First-principles data

Formula	Case	Theory	Remark	Lowest segregation energy, referenced to a substitutional site in bulk CoSi₂ (negative values favour segregation) [eV]
W_Co substitutional defect at the Σ11 (113) symmetric [11̄0]-tilt grain boundary in fluorite CoSi₂	solute coverage of one atom per 0.94 nm²	RPBE	not checked against measurements	-1.65